DFT results

compound  space group  system  theory  remark  result
indium gallium oxide (amorphous, 1 In per 1 Ga)  -  O atom (bonded to 1 In and 2 Ga at 1.84 to 2.09 Å), melt-quench model no. 4, without defects  HSE06 on r2SCAN geometries  such values missed their lab check; a learned potential made the glass  quadrupole coupling C_Q of ¹⁷O 5.93 MHz
the gas-phase reaction WCl4(NH2)2 → WCl4(NH2) + NH2  -  -  a collision-limit estimate on PBE0-D3(BJ)  not checked against measurements  log10 of an upper bound on the high-pressure rate constant in s⁻¹ (200 °C) -3.1; log10 of an upper bound on the high-pressure rate constant in s⁻¹ (300 °C) 0.8; log10 of an upper bound on the high-pressure rate constant in s⁻¹ (400 °C) 3.5
gaseous TiHF2  -  name: difluorohydridotitanium  ωB97X-D3(BJ)  -  harmonic wavenumber (mode 1 of 6 in ascending order) 158 cm-1; harmonic wavenumber (mode 2 of 6 in ascending order) 190 cm-1; harmonic wavenumber (mode 3 of 6 in ascending order) 528 cm-1; harmonic wavenumber (mode 4 of 6 in ascending order) 696 cm-1; harmonic wavenumber (mode 5 of 6 in ascending order) 780 cm-1; harmonic wavenumber (mode 6 of 6 in ascending order) 1729 cm-1
model SiOCH: methylated a-SiO$_2$, 2.8 Si-CH$_3$ nm⁻², 1.4 OH nm⁻²  -  hexamethyldisilazane adsorbed, at a gas pressure of 10 Pa, in a 1.45 nm² simulation cell  transition-state theory on r2SCAN+rVV10  not checked against measurements; one patch of a glass that a learned potential made; the slab may have a lower form  log10 of the equilibrium fractional coverage by the intact molecule, ignoring reactions (250 °C) -6.1
Cu  Fm$\bar{3}$m  freestanding 0.62 nm thick membrane with (111) surface orientation, made, 3 atomic layers thick, top surface covered by an ordered chlorine overlayer at 9 atoms nm⁻²  r2SCAN  not checked against measurements; the adsorbed atoms are so close that they probably repel and overlap  adsorption energy per Cl atom (against ½ Cl2, negative if bound, without zero-point energy) -0.94 eV
interstitial-type H defect near the boundary of non-crystalline Al$_2$O$_3$ on non-crystalline In$_3$GaZn$_2$O$_8$  -  within amorphous Al$_2$O$_3$, 0.5 Å off interface 2, attached to 1 O in charge state q = +1, to 1 In and 1 Zn in charge state q = -1  r2SCAN  one site in one model; one charge is only metastable; its depth differs with its charge; the same calculation in HSE06 missed its lab check  transition level above valence band of amorphous In3GaZn2O8 (+1/0) 4.73 eV; transition level above valence band of amorphous In3GaZn2O8 (+1/-1) 2.58 eV
Ga_Se in free-standing monolayer GaSe  -  -  r2SCAN+rVV10  not checked against measurements  formation energy when neutral (from solid Ga and solid Se) 3.38 eV; formation energy when neutral (Ga-rich) 2.12 eV; formation energy when neutral (Se-rich) 4.64 eV
reaction Mo((CH3)3CN)2(N(CH3)2)2* → Mo(CH3C(CH2)(CH3)N)((CH3)3CN)(N(CH3)2)2* + H* on Mo(110) precovered with 9.1 H per nm²  -  periodic surface cell of 1.75 square nanometres  rev-vdW-DF2  -  C-H distance in the transition state (breaking bond) 1.56 Å; magnitude of the transition state's imaginary frequency (rigid slab) 1078 cm-1; net Bader charge on the adsorbate in the transition state -1.73 e; zero-point correction to the forward barrier -0.16 eV